| crystal | symmetry | method | σ_abs/V for a small spherical nanoparticle in water at λ = 400–700 nm [μm²/μm³] | σ_abs/V for a small spherical nanoparticle in water at λ = 700–1350 nm [μm²/μm³] |
|---|---|---|---|---|
| Li | Fm-3m | r2SCAN meta-GGA | 117 | 0.73 |
| NiCuZn2 | Cmmm | r2SCAN meta-GGA | 20 | 4.3 |
| Ba-Au-Zn-Bi compound Ba2Au3ZnBi4 | P-4m2, tetragonal | r2SCAN+rVV10 | 16 | 5.9 |
| Sc-Ni-Ga compound Sc3Ni8Ga4 | Fm-3m, cubic | r2SCAN meta-GGA | 20 | 4.8 |